| crystal | space group | system | method | remark | result |
|---|---|---|---|---|---|
| MnCr2Se4 | Fd-3m | neutral Cr-on-Mn antisite, 28-atom cell, from the pure elements | PBEsol | - | defect formation energy 0.37 eV |
| SrH12O6Cl2 | P321 | Br substituting for Cl, 1 in 4 | HSE06 | - | computed widest gap near the Fermi level 5.972 eV; computed gap between filled and empty levels 5.972 eV |
| SrNi₂In₂ | C2/m, no. 12 | - | MACE-MPA-0 (machine-learned potential) | - | shear modulus (Hill average) 25.34 GPa; Young's modulus (Hill average) 63.74 GPa; Poisson's ratio (Hill average) 0.258; longitudinal speed of sound in a polycrystal 3.461 km/s; transverse speed of sound in a polycrystal 1.977 km/s; elastic Debye temperature 232.5 K |
| Cs₂SnBr₄I₂ | I4/mmm, no. 139 | (100) face, 4.0 Å thick layer | GAM | - | electron affinity 4.36 eV |
| hexagonal Ti₅Si₃ | - | Bi_Ti center (8-fold site), sublattice concentration 1/30 | PET-MAD-S 1.6 (machine-learned potential) | - | substitution energy 4.37 eV |
| Ta₆RhPt₅ | Immm, no. 71 | Pt_Ta⁰ center (next to 6 Pt, 2 Rh and 4 Ta), 36-atom host supercell, chemical potentials taken from the elemental phases | SOGGA | doubtful: it includes the strain energy of another functional's geometry | defect formation energy 0.34 eV |
| In₄P₃As | P4̄m2, no. 115 | V_As⁰ center, 32-site supercell | r2SCAN | - | mean outward shift of the defect site's first shell of neighbours -0.228 Å; largest shift of a host atom 0.229 Å |
| Ba₂LaTaO₆ | R3̄, no. 148 | Zr_La center, sublattice concentration 1/4 | OFR2 | doubtful | net spin moment of the cell 0.333 μB; largest spin moment on one atom 0.082 μB |